Simulation summary

formula & space group & method & formation energy [eV/atom] \\
\hline
Na₃SbO & P1̄ & r²SCAN+rVV10 & -1.05 \\